Calculated properties

| formula | system | theory | remark | result |
|---|---|---|---|---|
| clean Si(001)-2×1 whose outermost atomic layer is Sb | neutral S atom on Si's site, surface cell area 2.36 nm² | HSE06-D3(BJ)//r²SCAN+rVV10 | r2SCAN+rVV10 missed its lab check; includes a rearrangement of the surface; may include the trapping of the dopant's carrier | E_seg(9→3), inter-row site, negative = favourable -0.25 eV; segregation energy from layer 9 to layer 3 (beneath a dimer row), negative if favorable -0.38 eV |
| clean Si(001)-2×1 whose outermost atomic layer is Ge | neutral N atom on Si's site, surface cell area 2.36 nm² | HSE06-D3(BJ)//r²SCAN+rVV10 | r2SCAN+rVV10 missed its lab check; includes a rearrangement of the surface | E_seg(9→3), inter-row site, negative = favourable 0.01 eV; fourth-layer segregation energy between the dimer rows, referenced to the ninth layer, negative if favourable -0.02 eV; E_seg(9→4), site below a dimer row, negative = favourable -1.06 eV; E_seg(9→6), negative = favourable -0.04 eV |